First-principles data

At the r2SCAN level, Li on Ga's site next to S on N's site in wurtzite GaN [P63mc] (charge -1) (remark: such values missed their lab check) shows an initial-state contribution to the N 1s XPS binding-energy shift from the pristine crystal, averaged over 3 atoms 2.4 Å from the defect centre of -1.49 eV.